DFT results

compound, case, functional, remark, "Ru 3d5/2 BE (vs. E_F, one-point calibration to experiment) [eV]", Ru 3d5/2 BE shift from the substrate signal [eV], initial-state contribution to the substrate-referenced ruthenium 3d5/2 binding-energy shift [eV], final-state (screening) contribution to the Ru 3d5/2 binding energy shift from the substrate line [eV]
0.25 ML O(hcp)/Ru(0001)-(2×2), "surface Ru atom (bonded to O and 9 Ru, and to O and Ru of the adsorbate; 1.0 Å below the adsorbate-free surface's top heavy atom; one of 2 alike) beside reacted RuO4 (split into O2Ru (on Ru) and 2 × O (on Ru)), coverage 0.99 per nm²", r²SCAN ΔSCF on r²SCAN+rVV10 geometries, "its lab check passed, but had no case like this; other products may be lower", 280.45, 0.45, 0.53, -0.08